First-principles data

lanthanum nickel germanide La₃Ni₄Ge₂ in C2/m by r²SCAN → real relative permittivity (n² − k²) at 633 nm -5.8, imaginary part of the dielectric function at 633 nm 17
La-Pd-Cu compound La₂Pd₂Cu₃ in C2/m by r²SCAN → real relative permittivity (n² − k²) at 633 nm -5.3, imaginary part of the dielectric function at 633 nm 15
barium gold silicide Ba₂Au₆Si₃ in P-62m by r²SCAN → real relative permittivity (n² − k²) at 633 nm -2.7, imaginary part of the dielectric function at 633 nm 14
LaCuSiN in P4/nmm by r²SCAN → real relative permittivity (n² − k²) at 633 nm 4.6, imaginary part of the dielectric function at 633 nm 8.6
AgSb₂Te₃ in Immm by r2SCAN+rVV10 → real relative permittivity (n² − k²) at 633 nm -24, imaginary part of the dielectric function at 633 nm 35
Mg-Hf-Ru-Pt compound MgHfRuPt in F-43m by r²SCAN → real relative permittivity (n² − k²) at 633 nm -1.1, imaginary part of the dielectric function at 633 nm 13
iron silicide Fe₃Si in P6₃/mmc by r²SCAN → real relative permittivity (n² − k²) at 633 nm 2.0, imaginary part of the dielectric function at 633 nm 25
Sc-Os-Al compound Sc₃Os₂Al in P4/mmm by r²SCAN → real relative permittivity (n² − k²) at 633 nm 9.9, imaginary part of the dielectric function at 633 nm 17
TbNi10Si2 in P4/nmm by r²SCAN → real relative permittivity (n² − k²) at 633 nm -5.0, imaginary part of the dielectric function at 633 nm 24
ErAl in Pbcm by r²SCAN → real relative permittivity (n² − k²) at 633 nm -3.7, imaginary part of the dielectric function at 633 nm 20
RhPd2AuIn4 in R-3m by r²SCAN → real relative permittivity (n² − k²) at 633 nm -5.8, imaginary part of the dielectric function at 633 nm 12
Hf-Co-Al compound Hf₂CoAl₃ in P6₃/mmc by r²SCAN → real relative permittivity (n² − k²) at 633 nm 6.4, imaginary part of the dielectric function at 633 nm 22
La₃GeSe₂ in Immm by r2SCAN+rVV10 → real relative permittivity (n² − k²) at 633 nm 4.8, imaginary part of the dielectric function at 633 nm 6.6
La₂SiTe in R-3m by r2SCAN+rVV10 → real relative permittivity (n² − k²) at 633 nm 6.3, imaginary part of the dielectric function at 633 nm 6.7
scandium magnesium carbide Sc₃MgC₄ in Immm by r²SCAN → real relative permittivity (n² − k²) at 633 nm 1.2, imaginary part of the dielectric function at 633 nm 11
Cu-Zn-Ga compound Cu₅Zn₂Ga₂ in C2/m by r²SCAN → real relative permittivity (n² − k²) at 633 nm -13, imaginary part of the dielectric function at 633 nm 11
magnesium titanium nitride MgTi₃N in Cmcm by r²SCAN → real relative permittivity (n² − k²) at 633 nm -1.4, imaginary part of the dielectric function at 633 nm 20
La-Zn-Al compound La₂ZnAl₃ in P6₃/mmc by r²SCAN → real relative permittivity (n² − k²) at 633 nm -0.93, imaginary part of the dielectric function at 633 nm 28
Ga-Al-Sn compound Ga₄Al₂Sn in P-1 by r²SCAN → real relative permittivity (n² − k²) at 633 nm -52, imaginary part of the dielectric function at 633 nm 29
hafnium zirconium indium nitride Hf₂ZrInN in P4/mmm by r²SCAN → real relative permittivity (n² − k²) at 633 nm 9.4, imaginary part of the dielectric function at 633 nm 13
barium zinc gallium silicide BaZnGa₂Si in Imm2 by r²SCAN → real relative permittivity (n² − k²) at 633 nm 6.8, imaginary part of the dielectric function at 633 nm 24
Nb-Rh-Au compound Nb₂RhAu in P4/mmm by r²SCAN → real relative permittivity (n² − k²) at 633 nm -8.0, imaginary part of the dielectric function at 633 nm 28
Ni-Cu-Ga compound NiCu₂Ga₈ in C2/m by r²SCAN → real relative permittivity (n² − k²) at 633 nm -24, imaginary part of the dielectric function at 633 nm 27
Y3P2Se in Immm by r²SCAN → real relative permittivity (n² − k²) at 633 nm 7.4, imaginary part of the dielectric function at 633 nm 2.0